Calculated properties

Task: estimate the TASK result for the Zn2MgS2Te (100) surface [Imm2, orthorhombic] (10.0 Å film).
Answer: electron affinity 2.35 eV

Q: What does r²SCAN give for the InBa2O3Br (100) surface [P4/nmm, tetragonal] (6.4 Å film)?
A: The electron affinity is 2.85 eV.